Calculated properties

1. SiGe3N4O2 (P1, #1): PBE+D3(BJ) (remark: doubtful) hole effective mass (harmonic mean over directions) 2.515 m0
2. 10H-PbI2 (P3m1, #156), freestanding sheet, 3-layer: r2SCAN+rVV10 ionization potential 6.5 eV